Computed values

Within r2SCAN+D3, tetragonal potassium superoxide is found to have a spin moment at the O site of 0.32 Bohr magnetons.
tetragonal cesium superoxide was studied in B3LYP, where its spin moment at the O site equals 0.31 Bohr magnetons.